Within PBEsol on rescaled r²SCAN geometries, a freestanding 2.38-nm-thick (0001)-oriented thin film of osmium (Os) (space group P63/mmc) (11 atomic layers) is found to have an electronic density of states at the Fermi energy, N(E_F) of 0.696 states/(eV atom).

Ru_i in monoclinic hafnia (charge +2, spin 1, about Ci symmetry, nucleus: O with 4 Hf at 2.18 to 2.29 Å, 2.64 Å from the atom with the most spin, mean of 2 alike) was studied in HSE06 (remark: the ground state is unsure), where its oxygen-17 hyperfine interaction tensor eigenvalue closest to zero equals -16.4 MHz, its ¹⁷O principal hyperfine coupling constant (middle by magnitude) equals -16.6 MHz, its largest-magnitude principal value of the ¹⁷O hyperfine tensor equals -31.6 MHz and its core correction A_1c to the ¹⁷O Fermi-contact hyperfine coupling equals 3.82 MHz.